When Sr2Cd2In6O12Te (space group Fmm2) is calculated with SevenNet-0 (machine-learned potential) (remark: doubtful: the cell and its end members may not have kept one structure), the ΔH_mix relative to Sr4In6O12Te (I-43m) and Cd4In6O12Te (I-43m) is -1.660 meV atom⁻¹.